At the MVS level, Sc$_{6}$AlN$_{7}$ in Immm, no. 71 shows a harmonic average of the effective mass of holes over crystal directions of 0.362 m_e.
According to vdW-DF-cx, Ca$_{2}$PdH$_{4}$ in I4/mmm, no. 139 has a harmonic average of the effective mass of holes over crystal directions of 0.928 m_e, a Hill shear modulus of 32.15 GPa, an aggregate Young's modulus Y (VRH) of 80.01 GPa, an elastic constant C$_{11}$ of 108.3 GPa and an elastic constant C$_{12}$ of 18.15 GPa.
According to DFT-PBEsol, InGa$_{3}$Al$_{2}$P$_{6}$ in Pmm2, no. 25 has a harmonic average of the effective mass of holes over crystal directions of 0.376 m_e, a Hill shear modulus of 46.08 GPa, an aggregate Young's modulus Y (VRH) of 116.4 GPa, a ν (Hill average) of 0.263 and a calculated Vickers hardness (empirical relation) of 6.959 GPa.
According to MS2, K$_{2}$MgZnAs$_{2}$ in P$\bar{4}$m2, no. 115 (remark: doubtful) has a harmonic average of the effective mass of holes over crystal directions of 0.509 m_e.
According to mBJ, HgTl$_{2}$Cl$_{2}$ in I4/mmm, no. 139 (remark: doubtful) has a harmonic average of the effective mass of holes over crystal directions of 1.047 m_e.
At the DFT-PBEsol level, Ga2Al2BP5 in R3m shows a harmonic average of the effective mass of holes over crystal directions of 0.268 m_e, a Hill shear modulus of 52.88 GPa, an aggregate Young's modulus Y (VRH) of 133.4 GPa, an elastic constant C$_{11}$ of 163.2 GPa and an elastic constant C$_{12}$ of 56.72 GPa.
According to HSEsol, Cs$_{2}$SrRuO$_{6}$ in Fm$\bar{3}$m, no. 225 (remark: doubtful) has a harmonic average of the effective mass of holes over crystal directions of 3.890 m_e.
At the DFT (LDA) level, CuAu-ordered Ga$_{0.5}$Al$_{0.5}$N (at 16 gigapascals) shows a harmonic average of the effective mass of holes over crystal directions of 0.582 m_e.
At the DFT-PBEsol level, In$_{2}$Al$_{5}$Sb$_{7}$ in R3m, no. 160 shows a harmonic average of the effective mass of holes over crystal directions of 0.145 m_e.
At the DFT (r2SCAN) level, Pb$_{3}$CdSn$_{2}$S$_{6}$ in C2/m, no. 12 shows a harmonic average of the effective mass of holes over crystal directions of 0.215 m_e.
According to DFT-PBEsol, MgSc2SiO6 in R-3 (remark: doubtful) has a harmonic average of the effective mass of holes over crystal directions of 2.395 m_e.
According to r2SCAN+rVV10+SOC, Cs$_{2}$TaSI$_{5}$ in I4mm, no. 107 has a harmonic average of the effective mass of holes over crystal directions of 0.724 m_e.